Computed values

Pt2Au3 (space group R-3m), +1% biaxial strain in the (0001) plane
functional: r2SCAN
frequency of the lowest Γ-point optical mode (negative values denote imaginary frequencies): 32.90 cm^-1

TaRh2Al (space group Fm-3m)
functional: r2SCAN
density: 11.55 g/cm3
mean distance to the closest neighbouring atom: 2.683 Å
lattice constant a: 6.197 Å
⟨d⟩ from the Rh site to its 8 NNs: 2.683 Å

NbGa (space group Cmcm)
functional: HSE06
remark: without LO-TO splitting
highest Γ-point phonon frequency: 306 cm^-1

orthorhombic TiSSe (space group Pmn2_1)
functional: optB86b-vdW
density of electronic states g(E) within roughly 0.4 eV on either side of the Fermi level: 0.312 states/eV per atom

Janus SnSSe (space group P3m1), +3% uniaxial strain along [11-20]
functional: r2SCAN+rVV10
energy relative to the unstrained structure: 6.857 meV per atom
stress along the uniaxial loading direction (positive for tension): 2.912 GPa

LaIr3Zn2 (space group P6/mmm)
functional: vdW-DF-cx
density of electronic states g(E) within roughly 0.2 eV on either side of the Fermi level: 0.761 states/eV per atom

orthorhombic Ti2MoWGe4Si4 (space group C222)
functional: HSE06
cell volume per atom: 14.5 Å3/atom

orthorhombic Nb4Ni (space group Fmmm), 8 GPa
functional: r2SCAN
longest Ni–neighbour distance in the first coordination sphere: 2.865 Å
volumetric strain: -3.986 %

ZnSiN2 (space group I-42d)
functional: DD-RSH-CAM
computed direct band gap: 5.558 eV

triclinic RbScGeBr5Cl (space group P1)
functional: PET-OMat-S (machine-learned potential)
heat of formation: -1.59 eV/atom

orthorhombic Mg4NiRh (space group Cmmm), (010) plane strained biaxially by -1%
functional: HSE06
remark: without LO-TO splitting
highest Γ-point phonon frequency: 321 cm^-1

triclinic Ba2YLuO5 (space group P1)
functional: HSE06
cell volume per atom: 18.2 Å3/atom